First-principles data

Zr on Hf's site in monoclinic HfO2 (P21/c) (charge -1, spin 1/2, about C1 symmetry, nucleus: Zr with 7 O at 2.11 to 2.30 Å, part of the defect and with the most spin) was studied in DD-PBE0 on HSE06 geometries (remark: hardly checked against measurements for such a metal; the orbital term is left out, and may be large; the isotropic part lacks core polarization), where its axial ⁹¹Zr hyperfine coupling b (A∥ = a + 2b) equals -13.3 MHz.
Within r²SCAN on HSE06 geometries, a hafnium vacancy defect in ordered Hf0.5Zr0.5O2 (#7) (polar orthorhombic phase, Hf and Zr in alternate (001) planes, charge -1, spin 1/2, about C1 symmetry, nucleus: Zr with 7 O at 2.04 to 2.29 Å, 5.12 Å from the atom with the most spin) (remark: the state is in doubt; the isotropic part lacks core polarization; in a test radical the isotropic part was over 25% off the all-electron value) is found to have an axial ⁹¹Zr hyperfine coupling b (A∥ = a + 2b) of -0.09 MHz.
A lanthanum dopant on a zirconium site in monoclinic zirconium oxide (charge +1, spin 1, about C1 symmetry, nucleus: Zr with 7 O at 2.05 to 2.21 Å, 2.05 Å from the atom with the most spin) was studied in HSE06 (remark: a lower, rearranged state exists; the isotropic part lacks core polarization), where its axial ⁹¹Zr hyperfine coupling b (A∥ = a + 2b) equals -0.37 MHz.
Within HSE06, a zirconium vacancy defect in ZrSiO4 (zirconium orthosilicate) (#141) (charge +1, spin 1/2, about C1 symmetry, nucleus: Zr with 8 O at 2.00 to 2.38 Å, 2.38 Å from the atom with the most spin) (remark: the state is in doubt; the isotropic part lacks core polarization) is found to have an axial ⁹¹Zr hyperfine coupling b (A∥ = a + 2b) of 0.31 MHz.
Within PBEsol on HSE06 geometries, a zirconium dopant on a silicon site in β-silicon nitride (#176) (charge -1, spin 1/2, about Cs symmetry, nucleus: Zr with 5 N at 2.02 to 2.70 Å, part of the defect and with the most spin) (remark: hardly checked against measurements for such a metal; the orbital term is left out, and may be large; the isotropic part lacks core polarization) is found to have an axial ⁹¹Zr hyperfine coupling b (A∥ = a + 2b) of -18.1 MHz.